Calculated properties

CoNiPd₂ [P4/mmm] by r2SCAN → intensity reflection coefficient at 450 nm 63 %, intensity reflection coefficient at 550 nm 71 %, intensity reflection coefficient at 633 nm 72 %, intensity reflection coefficient at 650 nm 72 %